First-principles data

1. Ge6AsNO8F6 (R3): HSE06 (remark: doubtful: it includes the strain energy of another functional's geometry) energy of mixing from Ge3NO4F3 and Ge3AsO4F3 in the R3 structure 14.86 meV/atom